Simulation summary

## Sn₃Si₂GeO₁₂ (space group P2)
optB88-vdW results
conduction-band effective mass: 0.50 m_0

## Sn₃ZnO₄ (tin zinc oxide) (space group Pmm2)
PBE+D3(BJ) results
conduction-band effective mass: 0.49 m_0

## Cd₂Sn₂AsP₃ (space group C2)
LDA results
remark: doubtful: the gap is so narrow that the bands may be inverted
conduction-band effective mass: 0.02 m_0

## Sc₂AlInN₄ (scandium aluminum indium nitride) (space group Pmm2)
PBEsol results
conduction-band effective mass: 0.52 m_0

## In₃P₂As (space group Imm2)
PBEsol results
remark: doubtful: the gap is so narrow that the bands may be inverted
conduction-band effective mass: 0.02 m_0

## HfZrCl₈ (hafnium zirconium chloride) (space group P2)
optB88-vdW results
conduction-band effective mass: 4.87 m_0

## PbGe3STe2Se (space group Pm)
GLLB-SC results
remark: doubtful
conduction-band effective mass: 0.30 m_0

## alpha-PtO2 (space group P-3m1), sheet, 4 layers
GLLB-SC results
conduction-band effective mass: 1.10 m_0

## InGaS₃ (indium gallium sulfide) (space group Cm)
PBE results
conduction-band effective mass: 0.22 m_0

## SnSiO₄ (space group C222₁)
PBE results
conduction-band effective mass: 0.57 m_0

## BiOI (space group Pnma)
r²SCAN results
conduction-band effective mass: 0.53 m_0

## Ti₂N₂ClBr (space group Pmm2)
LDA results
conduction-band effective mass: 0.26 m_0

## YAl₄GaN₆ (yttrium aluminum gallium nitride) (space group C2)
r²SCAN results
remark: doubtful
conduction-band effective mass: 0.49 m_0

## CsKH₂F₄ (space group I422)
PBE+D3(BJ) results
conduction-band effective mass: 0.53 m_0

## CsRbBrI (space group I4/mmm)
PBEsol results
conduction-band effective mass: 0.29 m_0

## GeAsSe (space group Pnna), free-standing 2D crystal, 2L
PBE+D3(BJ) results
conduction-band effective mass: 0.48 m_0

## Zn₃Tl₃Al₂GaO₁₂ (space group Cm)
PBE results
conduction-band effective mass: 0.18 m_0

## SnBiSbSe₄ (space group R3m)
r²SCAN+rVV10 results
remark: doubtful: the gap is so narrow that the bands may be inverted
conduction-band effective mass: 0.16 m_0

## CaCu₂O₂ (calcium copper oxide) (space group I4₁/amd)
PBE+U results
conduction-band effective mass: 0.46 m_0

## tetragonal Na3SbS4 (space group P-421c)
PBE results
remark: doubtful: the result may have an error that comes from the set-up or the analysis
conduction-band effective mass: 0.55 m_0

## CdZnCl₄ (cadmium zinc chloride) (space group C2/m)
PBEsol+D3(BJ) results
conduction-band effective mass: 0.34 m_0

## Hf₂ZrS₄Te₂ (space group C2/m), free-standing 2D crystal, 1-layer slab
r²SCAN+D3(BJ) results
conduction-band effective mass: 0.45 m_0

## ScLa₂FeO₆ (scandium lanthanum iron oxide) (space group R3̄)
PBE+U results
remark: not the ground state; doubtful
conduction-band effective mass: 1.85 m_0

## Ag2ReTcO8 (space group I-4)
PBEsol results
conduction-band effective mass: 1.16 m_0